Calculated properties

Compound & Symmetry & Theory & Result \\
\hline
La5Si2O12 & C2/m, No. 12 & SevenNet-0 (machine-learned potential) & lowest zone-centre optic mode frequency (negative when imaginary) -135.8 cm^-1 \\
InNb2 & I4/mmm, No. 139 & HSE06 hybrid DFT & lowest zone-centre optic mode frequency (negative when imaginary) 152.2 cm^-1 \\
Ba3AsClBr2 & P4/mmm, No. 123 & PET-OMat-S (machine-learned potential) & lowest zone-centre optic mode frequency (negative when imaginary) 30.17 cm^-1 \\
Sn2PdPt3Y2 & P3m1, No. 156 & HSE06 hybrid DFT & lowest zone-centre optic mode frequency (negative when imaginary) 59.04 cm^-1 \\
Ni2Fe3Mn2 & I4mm, No. 107 & MEAM (force field) & lowest zone-centre optic mode frequency (negative when imaginary) 72.71 cm^-1 \\
CoFe5Mn2 & P4mm, No. 99 & MACE-MPA-0 (machine-learned potential) & lowest zone-centre optic mode frequency (negative when imaginary) 102.4 cm^-1 \\
PdCuGa2 & P4/mmm & GGA-PBEsol & lowest zone-centre optic mode frequency (negative when imaginary) 88.58 cm^-1 \\
TaF3Cl & Pm-3m, No. 221 & GGA-PBEsol & lowest zone-centre optic mode frequency (negative when imaginary) -102.8 cm^-1 \\
IrMoNb2 & Fm-3m, No. 225 & r2SCAN meta-GGA & lowest zone-centre optic mode frequency (negative when imaginary) 140.2 cm^-1 \\
SnInSb & I4mm, No. 107 & PET-OMat-S (machine-learned potential) & lowest zone-centre optic mode frequency (negative when imaginary) 51.29 cm^-1 \\
Al3CuNiPdY3 & P-6, No. 174 & SevenNet-0 (machine-learned potential) & lowest zone-centre optic mode frequency (negative when imaginary) 73.06 cm^-1 \\
Al3Sr3Si2SbO14 & P321, No. 150 & GGA-PBEsol & lowest zone-centre optic mode frequency (negative when imaginary) 67.51 cm^-1; ⟨ε∞⟩ 3.144; long-wavelength refractive index n∞ averaged over polarisation directions 1.773; optical anisotropy Δn (ne − no) 0.010 \\
ZnHgMg2Te4 & P3m1, No. 156 & SevenNet-0 (machine-learned potential) & lowest zone-centre optic mode frequency (negative when imaginary) 22.60 cm^-1 \\
Pb2CaCs2Te4 & C2/m, No. 12 & PET-OMat-S (machine-learned potential) & lowest zone-centre optic mode frequency (negative when imaginary) 26.32 cm^-1 \\
Ag4HfSc3 & P4/mmm, No. 123 & MACE-MPA-0 (machine-learned potential) & lowest zone-centre optic mode frequency (negative when imaginary) 53.46 cm^-1 \\
In2LaNaCl6 & R3, No. 146 & GGA-PBEsol & lowest zone-centre optic mode frequency (negative when imaginary) 43.71 cm^-1 \\